{"compound": "Si5Zr3", "space_group": "P-62m", "method": "MS0", "atomic volume [Å3/atom]": 17}
{"compound": "A15 GeMo3", "method": "PBEsol", "remark": "doubtful: two programs disagree under PBEsol", "average DOS within approximately ±0.4 eV of the Fermi level [states/eV per atom]": 0.504}
{"compound": "Al3Cu3NbTa", "space_group": "P4mm", "method": "PET-OMAD-S (machine-learned potential)", "single-crystal elastic constant C44 [GPa]": 70.48, "Poisson's ratio from the Hill-averaged bulk and shear moduli": 0.299, "polycrystalline longitudinal sound velocity [km s⁻¹]": 5.327, "S-wave velocity of the polycrystalline material [km s⁻¹]": 2.854, "Debye temperature from elastic constants [K]": 389.4}
{"compound": "Al5Ba2GaMg2", "space_group": "C222", "method": "PBEsol", "remark": "doubtful: it relaxed to a cell whose proportions differ from the given one's by over 8%", "atomic volume [Å3/atom]": 24}
{"compound": "Bi2GeS5Sn", "space_group": "R3m", "method": "rVV10", "D_calc [g/cm^3]": 5.452, "avg. NN distance r_NN [Å]": 2.735, "unit cell dimension a [Å]": 4.027, "average distance from the Bi site to its 6 nearest neighbors [Å]": 2.887}
{"compound": "HgO6Ti2Zn", "space_group": "R3", "system": "ε = +2.4% along [0001], all other strain components zero", "method": "r2SCAN+D3(BJ)", "computed minimum vertical band gap [eV]": 2.841}
{"compound": "Be3F4H4Mg", "space_group": "C2", "method": "PBEsol", "remark": "doubtful: the cell and its end members may not have kept one structure", "mixing energy relative to BeHF and MgHF in the I212121 structure [meV atom⁻¹]": 0.217}
{"compound": "CsRb2Ir3S6", "space_group": "Cm", "system": "-2% biaxial strain in the (001) plane", "method": "r2SCAN", "energy difference ΔE with respect to the unstrained lattice [meV atom⁻¹]": 10.59, "average in-plane normal stress (+ tensile, − compressive) [GPa]": -3.990}
{"compound": "ordered OsSi0.75Ge0.25", "space_group": "R3", "method": "r2SCAN", "atomic volume [Å3/atom]": 14}
{"compound": "AuCe2Si2Zn", "space_group": "P-6m2", "method": "PBEsol", "D_calc [g/cm^3]": 8.022, "avg. NN distance r_NN [Å]": 2.669, "unit cell dimension a [Å]": 4.206, "lattice constant c [Å]": 8.091, "average distance from the Ce site to its 12 nearest neighbors [Å]": 3.160}
{"compound": "Ruddlesden-Popper Ba2O4Zr", "system": "-4.5% biaxial strain parallel to (001)", "method": "rVV10", "energy difference ΔE with respect to the unstrained lattice [meV atom⁻¹]": 59.82, "average in-plane normal stress (+ tensile, − compressive) [GPa]": -13.42}
{"compound": "Y3Sc5O4", "space_group": "C2", "method": "r2SCAN+D3(BJ)-ATM", "atomic volume [Å3/atom]": 17}